Simulation summary

When rock salt Al0.67Sc0.33N with Hf on 8.33% of the cation sites and C on 8.33% of the anion sites (stress-free, one quasi-random Al28Sc16Hf4C4N44 cell) is calculated with r2SCAN+rVV10, the average effective coordination number of Al is 5.7, the average length of bonds to Al is 2.088 Å, the average effective coordination number of Sc is 5.9, the average length of bonds to Sc is 2.184 Å, the average effective coordination number of Hf is 5.9 and the average length of bonds to Hf is 2.177 Å. We ran r2SCAN+rVV10 on layered hexagonal AlN doped with 8.33 cat% Y, held flat (on a wurtzite-phase (0001) template at -2% epitaxial strain, single quasirandom Al44Y4N48 supercell) and found that its average effective coordination number of Al is 3.2, its average length of bonds to Al is 1.783 Å, its average effective coordination number of Y is 4.1, its average length of bonds to Y is 2.115 Å, its average effective coordination number of N is 3.1 and its average length of bonds to N is 1.786 Å.